Simulation summary

At the MACE-MPA-0 (machine-learned potential) level, a Sn atom occupying an Y lattice site (site 1 of 2) in cubic yttrium oxide (No. 206) (1/16 substitution) shows a substitution energy of 5.27 eV.
According to DFT (PBEsol), an Al atom occupying an In lattice site in hexagonal Fe1 In2 Y6 (No. 189) (1/6 substitution) (remark: doubtful: this method may have relaxed the cell to another structure than the given one) has a substitution energy of 0.42 eV.
According to DFT (PBEsol), a Se atom occupying an O lattice site (next to 1 Mo) in monoclinic VMoO$_{5}$ (vanadyl molybdate) (No. 8) (1/20 substitution) has a substitution energy of 3.40 eV.
At the r2SCAN+rVV10 level, a Pd atom occupying a Ni lattice site in orthorhombic Al3 Cu2 Ir2 Ni1 (No. 35) (1/4 substitution) (remark: doubtful: it includes the strain energy of another functional's geometry) shows a substitution energy of -0.21 eV.
According to DFT (PBEsol), Hf substituting for Ti in Ti3Rh2In3 (P-62m) (1 in 9) has a substitution energy of -0.06 eV.
At the DFT (LDA) level, a Zn atom occupying a Cu lattice site in tetragonal Cu2 V3 (No. 139) (1/10 substitution) (remark: doubtful: it includes the strain energy of another functional's geometry) shows a substitution energy of -0.14 eV.
At the rev-vdW-DF2 level, a Ru atom occupying a S lattice site (3-fold site) in monoclinic As1 S2 Sb2 (No. 12) (1/12 substitution) (remark: doubtful: it includes the strain energy of another functional's geometry) shows a substitution energy of 2.95 eV.
At the TM level, a Cd atom occupying a Bi lattice site (3-fold site) in laitakarite (Bi$_{4}$Se$_{3}$) (1/16 substitution) (remark: doubtful: it includes the strain energy of another functional's geometry) shows a substitution energy of 0.95 eV.